DFT results

- triclinic Hf3Te (P1): WC density of states within about 0.4 eV of the Fermi energy 0.685 states/eV per atom
- tetragonal Ni2MoW (P4/mmm), Ta_{W} center, 1 of 8 replaced: hybrid DFT (HSE06) density of states within about 0.4 eV of the Fermi energy 0.628 states/eV per atom
- Zr2NiAsP (P63/mmc), (11-20) surface, 7.6 Å film: DFT (PBEsol) specific surface energy 2.01 J/m^2
- RbBa2BiO5 (Immm): hybrid DFT (HSE06) calculated Eg 3.03 eV
- monoclinic WNbS3Se (Pm), V_{Nb}[0] center, vs. pure elements, 36 atoms/cell: HSE06+D3(BJ) (remark: doubtful: it includes the strain energy of another functional's geometry) E_form 7.60 eV
- monazite-type lanthanum orthovanadate, P_{O} center (site 2 of 4), 1 of 16 replaced: DFT (r2SCAN) ΔE_sub 6.39 eV
- BaCo2P2O8 (R-3), neutral O vacancy (4-fold site), 52-atom cell: DFT (r2SCAN) total spin magnetic moment of the cell 24 μB, maximum atom-resolved spin moment 2.665 μB
- triclinic Be2H3BO5 (P1), sheet, layer count 1: rVV10 (remark: doubtful) E_vac − E_VBM 4.33 eV
- orthorhombic Sn2AuSr (Cmcm), (001) facet, 9.3 Å thick film: PET-MAD-S 1.6 (machine-learned potential) specific surface energy 0.58 J/m^2
- tetragonal BiInAu2Ba (I-4m2): PET-OMat-S (machine-learned potential) formation energy -0.55 eV/atom
- tetragonal Sc4Y3N7 (I4mm), Zr_{Sc} center (site 1 of 4), dopant: Zr, 5%: DFT (r2SCAN) calculated widest gap in the density of states around EF 0.392 eV, calculated energy gap between occupied and unoccupied states 0.000 eV
- hexagonal Fr3As (P63/mmc), As_{i}[0] center, calculated in a cell of 24 atoms: mTASK density of states within about 0.4 eV of the Fermi energy 1.194 states/eV per atom
- monoclinic Pt5Ge (C2/m): DFT (r2SCAN) formation energy -0.20 eV/atom
- rhombohedral GeSi7 (R3m), Al_{Si} center (site 12 of 14), 1 of 42 replaced: hybrid DFT (HSE06) (remark: doubtful) ΔE_sub 1.01 eV
- orthorhombic Zn3Cd2MgTe6 (Pmm2), V_{Zn}[0] center (site 3 of 3), vs. pure elements, 24 atoms/cell: PET-OMat-S (machine-learned potential) E_form 2.37 eV
- cubic Sr2BaO (Fd-3m), O_{i}[0] center, vs. pure elements, 32 atoms/cell: SevenNet-l3i5 (machine-learned potential) E_form -6.13 eV